Rb2AuI5 (I4mm) by HSE06 -> theoretical energy band gap 0.83 eV
Cs6Au3Br2Cl (C2/m) by r²SCAN+rVV10 -> 5p-projected electron count per Cs site in the occupied bands 6.0, barycentre of the filled part of the Cs 5p band referenced to the valence band edge E_v -7.36 eV, 5d-projected electron count per Au site in the occupied bands 10, barycentre of the filled part of the Au 5d band referenced to the valence band edge E_v -1.11 eV, 4p-projected electron count per Br site in the occupied bands 5.8, barycentre of the filled part of the Br 4p band referenced to the valence band edge E_v -1.45 eV